Relaxed structures from a DFT study of Cd on Al's site in In3AlAs4 (P-43m)

They can include metastable forms and reference structures, such as a clean host or a free molecule. Learned potentials proposed many of the starting structures, and made any amorphous part.

A periodic cell (Al5As24CdIn18, charge -1), relaxed in r2SCAN+rVV10 with forces of up to 0.18 eV/Å left:
48
Lattice="-5.9727 -5.9727 5.9727 -5.9727 5.9727 5.9727 -5.9727 0 -11.9455" pbc="T T T"
As -7.38 1.403 -7.439
Al -5.955 0.003 -6.003
In -8.936 2.948 -6.011
Cd -11.943 5.964 -5.959
In -8.944 -2.958 -5.948
As -4.559 1.449 -4.572
As -10.444 -4.461 -4.465
As -7.377 -1.392 -4.544
As -10.523 1.442 -4.548
In -11.918 -2.952 -2.965
In -5.972 -2.971 -2.982
In -14.91 -0.032 -2.992
In -8.97 0.014 -2.998
In -2.998 0.039 -3.013
In -11.984 2.949 -2.959
As -10.522 -1.381 -1.402
As -4.52 -1.429 -1.442
As -13.393 1.403 -1.39
As -7.402 1.44 -1.447
As -10.51 4.53 -1.447
In -8.963 -2.96 -0.003
Al -11.961 0.005 0.042
Al -5.961 0.006 -0.04
In -8.964 2.982 -0.002
As -13.405 -1.434 1.436
As -7.4 -1.385 1.399
As -10.518 1.437 1.447
As -4.524 1.407 1.388
As -7.416 4.526 1.442
In -11.952 -2.969 2.975
In -6 -2.955 2.962
In -14.917 0.037 3.014
In -8.949 0.012 2.997
In -3.007 -0.032 2.987
In -5.936 2.955 2.955
As -7.465 -4.469 4.468
As -10.545 -1.395 4.54
As -7.395 1.443 4.544
As -4.476 4.463 4.474
As -4.562 -1.433 4.557
As -13.359 1.448 4.575
In -8.974 -2.959 5.938
Al -11.966 -0.001 6.004
Al -5.975 0 5.973
In -8.992 2.948 5.998
As -7.386 -1.437 7.386
As -10.538 1.401 7.434
As -7.476 4.452 7.469

A periodic cell (Al11As48CdIn36, charge -1), relaxed in r2SCAN+rVV10:
96
Lattice="5.9727 11.9455 5.9727 5.9727 5.9727 -11.9455 -5.9727 11.9455 -5.9727" pbc="T T T"
As 1.429 16.488 -13.384
In 2.983 14.932 -11.955
Al -0.001 17.912 -11.955
Al 0.006 11.941 -11.947
In 2.989 20.91 -11.945
As 4.546 10.504 -10.518
As 1.434 13.369 -10.52
As -1.428 16.486 -10.519
As 4.549 16.479 -10.521
As 1.428 19.343 -10.523
As 4.547 22.469 -10.517
In 2.991 11.936 -8.966
In -0.006 14.916 -8.964
In 5.981 14.928 -8.952
In 2.994 17.916 -8.968
In 0.001 20.901 -8.959
In 5.976 20.906 -8.963
In 2.985 23.89 -8.952
In 6 8.98 -8.935
In 5.944 26.855 -8.938
As 4.545 7.398 -7.411
As 1.428 10.513 -7.402
As 7.401 10.548 -7.371
As -1.437 13.371 -7.402
As 4.542 13.367 -7.4
As 1.436 16.476 -7.419
As 7.414 16.483 -7.402
As 4.554 19.338 -7.405
As 1.427 22.457 -7.395
As 7.386 22.484 -7.413
As 4.536 25.298 -7.372
Al 0 5.968 -5.968
In 2.983 8.942 -5.98
Cd -5.968 11.933 -5.967
Al -0.008 11.939 -5.976
Al 5.953 11.941 -5.95
In 2.988 14.928 -5.972
Al 0.024 17.914 -5.994
Al 5.989 17.911 -5.974
In 3.003 20.905 -5.977
In 8.943 20.92 -6.002
In 2.979 26.864 -5.963
In 8.937 14.904 -5.943
In -2.961 14.952 -5.947
As 1.448 19.325 -4.576
As 4.578 22.452 -4.563
As 1.425 7.396 -4.54
As -1.438 10.516 -4.545
As 4.527 10.503 -4.539
As 1.424 13.37 -4.546
As 7.37 13.352 -4.525
As -4.463 13.46 -4.464
As 10.432 16.401 -4.46
As -1.397 16.521 -4.546
As 4.552 16.485 -4.548
As 7.419 19.34 -4.547
In 2.981 5.963 -2.983
In -0.008 8.96 -2.991
In 2.979 11.943 -2.98
In -2.97 11.972 -2.972
In 0.001 14.937 -2.986
In 5.97 14.932 -2.972
In -2.977 17.923 -2.978
In 2.995 17.917 -2.99
In 8.94 17.886 -2.965
In 0.032 20.878 -3.01
In 5.984 20.892 -2.995
In 3.009 23.859 -3.007
As 1.514 22.375 -1.513
As 1.429 4.531 -1.428
As -1.427 7.395 -1.428
As 4.546 7.395 -1.432
As 1.426 10.506 -1.425
As -1.409 13.378 -1.41
As 4.542 13.366 -1.42
As 1.43 16.496 -1.427
As 7.384 16.479 -1.396
As 4.575 19.325 -1.438
As -1.425 19.358 -1.427
Al 0.001 5.959 -0.001
In 2.994 8.955 0.007
Al 0.002 11.94 0.001
Al 5.974 11.939 0.015
In 2.984 14.932 0.002
Al 0.003 17.93 0.002
In 3.01 20.882 -0.03
As 1.428 7.393 1.428
As 4.545 10.511 1.439
As 1.411 13.373 1.411
As 7.4 13.367 1.444
As 4.534 16.511 1.412
As 1.429 19.362 1.427
In 2.975 11.969 2.973
In 5.945 14.948 2.968
In 2.979 17.926 2.978
As 4.471 13.45 4.469

A periodic cell (Al5As24CdIn18, charge -1), relaxed in HSE06:
48
Lattice="-5.9727 -5.9727 5.9727 -5.9727 5.9727 5.9727 -5.9727 0 -11.9455" pbc="T T T"
As -7.384 1.409 -7.434
Al -5.957 0.005 -5.998
In -8.935 2.951 -6.008
Cd -11.946 5.969 -5.966
In -8.943 -2.958 -5.948
As -4.553 1.449 -4.568
As -10.433 -4.452 -4.455
As -7.377 -1.399 -4.542
As -10.517 1.44 -4.542
In -11.922 -2.954 -2.967
In -5.973 -2.971 -2.979
In -14.913 -0.033 -2.993
In -8.965 0.009 -2.996
In -3 0.029 -3.012
In -11.98 2.953 -2.959
As -10.519 -1.388 -1.404
As -4.525 -1.432 -1.439
As -13.393 1.41 -1.397
As -7.402 1.443 -1.448
As -10.509 4.529 -1.441
In -8.961 -2.962 -0.002
Al -11.961 0.007 0.036
Al -5.962 0.009 -0.035
In -8.962 2.984 -0.002
As -13.397 -1.436 1.437
As -7.402 -1.39 1.402
As -10.519 1.442 1.446
As -4.526 1.411 1.395
As -7.413 4.528 1.439
In -11.947 -2.971 2.976
In -5.996 -2.954 2.963
In -14.917 0.028 3.011
In -8.954 0.009 2.993
In -3.007 -0.034 2.989
In -5.94 2.955 2.955
As -7.48 -4.455 4.453
As -10.543 -1.398 4.54
As -7.402 1.44 4.539
As -4.466 4.451 4.463
As -4.559 -1.432 4.557
As -13.365 1.448 4.568
In -8.976 -2.961 5.94
Al -11.964 0.004 5.999
Al -5.975 0.003 5.973
In -8.988 2.951 5.999
As -7.39 -1.435 7.385
As -10.534 1.408 7.43
As -7.485 4.444 7.481

A periodic cell (Al5As24CdIn18, net moment 1 μB), relaxed in HSE06:
48
Lattice="-5.9727 -5.9727 5.9727 -5.9727 5.9727 5.9727 -5.9727 0 -11.9455" pbc="T T T"
As -10.438 4.461 -7.478
As -7.38 1.409 -7.426
In -8.931 -2.949 -5.971
Al -5.952 0.003 -5.992
In -8.942 2.939 -6.007
As -4.542 1.447 -4.559
As -10.429 -4.418 -4.454
As -7.375 -1.398 -4.536
As -10.517 1.437 -4.54
In -5.968 -2.976 -2.978
In -11.945 -2.946 -2.96
In -8.961 0.01 -2.991
In -2.994 0.001 -3.001
In -11.977 2.943 -2.963
As -10.517 -1.386 -1.403
As -4.525 -1.438 -1.428
As -13.399 1.409 -1.407
As -7.395 1.44 -1.441
As -10.516 4.526 -1.439
In -8.96 -2.963 -0.002
Al -11.968 0.009 0.029
Al -5.955 0.011 -0.028
In -8.961 2.976 -0.002
As -13.396 -1.441 1.426
As -7.404 -1.387 1.402
As -10.526 1.44 1.438
As -4.519 1.411 1.404
As -7.406 4.524 1.441
In -11.95 -2.978 2.975
In -5.975 -2.945 2.955
In -14.926 -0.005 3
In -8.96 0.009 2.989
In -2.999 -0.03 2.996
In -5.942 2.944 2.961
As -7.483 -4.42 4.453
As -10.548 -1.396 4.534
As -7.403 1.438 4.538
As -4.555 -1.422 4.555
As -13.378 1.447 4.556
In -8.988 -2.951 5.958
Al -11.97 0.001 5.993
Al -5.974 0.003 5.972
In -8.979 2.941 6.002
Cd -5.976 5.962 5.973
As -7.394 -1.423 7.387
As -10.54 1.409 7.422
As -7.481 4.455 7.481
In -8.947 -0.029 8.947

A periodic cell (Al5As24CdIn18, charge -1), relaxed in DD-RSH-CAM:
48
Lattice="-5.9727 -5.9727 5.9727 -5.9727 5.9727 5.9727 -5.9727 0 -11.9455" pbc="T T T"
Cd -5.973 -0.004 -11.938
As -7.381 1.405 -7.433
Al -5.956 0.005 -6
In -8.933 2.949 -6.007
In -8.941 -2.955 -5.949
As -4.557 1.447 -4.573
As -10.43 -4.449 -4.452
As -7.373 -1.394 -4.545
As -10.519 1.438 -4.544
In -11.922 -2.95 -2.965
In -5.974 -2.971 -2.98
In -14.91 -0.033 -2.995
In -8.965 0.008 -2.996
In -3.002 0.029 -3.014
In -11.979 2.95 -2.956
As -10.522 -1.383 -1.399
As -4.527 -1.431 -1.438
As -13.391 1.406 -1.392
As -7.4 1.44 -1.446
As -10.511 4.531 -1.439
In -8.961 -2.962 -0.002
Al -11.961 0.007 0.039
Al -5.962 0.009 -0.038
In -8.962 2.982 -0.002
As -13.395 -1.434 1.436
As -7.399 -1.385 1.397
As -10.521 1.44 1.444
As -4.528 1.407 1.391
As -7.412 4.529 1.437
In -11.946 -2.972 2.977
In -5.996 -2.951 2.96
In -14.915 0.028 3.014
In -8.954 0.008 2.993
In -3.009 -0.033 2.991
In -5.941 2.953 2.953
As -7.482 -4.452 4.451
As -10.547 -1.394 4.542
As -7.399 1.438 4.541
As -4.464 4.448 4.461
As -4.563 -1.429 4.56
As -13.361 1.446 4.572
In -8.979 -2.959 5.94
Al -11.965 0.004 6.001
Al -5.975 0.005 5.973
In -8.991 2.948 5.998
As -7.386 -1.432 7.381
As -10.538 1.404 7.429
As -7.488 4.441 7.484

A periodic cell (Al5As24CdIn18, net moment 1 μB), relaxed in DD-RSH-CAM:
48
Lattice="-5.9727 -5.9727 5.9727 -5.9727 5.9727 5.9727 -5.9727 0 -11.9455" pbc="T T T"
As -7.376 1.405 -7.424
In -8.929 -2.947 -5.97
Al -5.95 0.002 -5.993
In -8.94 2.937 -6.007
As -4.546 1.445 -4.563
As -10.425 -4.415 -4.45
As -7.37 -1.393 -4.538
As -10.519 1.435 -4.543
In -5.969 -2.977 -2.978
In -11.944 -2.943 -2.958
In -8.962 0.009 -2.992
In -2.996 0.001 -3.004
In -11.977 2.941 -2.961
As -10.519 -1.381 -1.398
As -4.527 -1.436 -1.426
As -13.397 1.405 -1.402
As -7.393 1.437 -1.439
As -10.517 4.527 -1.437
In -8.96 -2.964 -0.002
Al -11.969 0.009 0.032
Al -5.955 0.01 -0.031
In -8.961 2.975 -0.002
As -13.394 -1.439 1.425
As -7.402 -1.382 1.397
As -10.528 1.437 1.436
As -4.521 1.407 1.4
As -7.405 4.526 1.439
In -11.95 -2.979 2.975
In -5.975 -2.942 2.952
In -14.923 -0.004 3.002
In -8.959 0.009 2.989
In -3.001 -0.03 2.997
In -5.941 2.941 2.959
As -7.487 -4.417 4.449
As -10.553 -1.392 4.536
As -7.4 1.436 4.54
As -4.464 4.459 4.466
As -4.559 -1.419 4.559
As -13.374 1.445 4.561
In -8.991 -2.949 5.958
Al -11.972 0 5.995
Al -5.974 0.004 5.972
In -8.981 2.939 6.001
Cd -5.976 5.965 5.974
As -7.39 -1.421 7.383
As -10.544 1.404 7.421
As -7.483 4.453 7.483
In -8.944 -0.028 8.945
